Simulation summary

When Fe at the Cu Σ11 (113) symmetric tilt GB with [1-10] tilt axis (fcc) (Cu-site substitution at the site of greatest compression, GB area per solute 0.85 nm²) is calculated with DFT (r2SCAN) (remark: this method missed its lab check), the solute binding energy relative to a substitutional site in bulk Cu, negative if bound is -0.01 eV.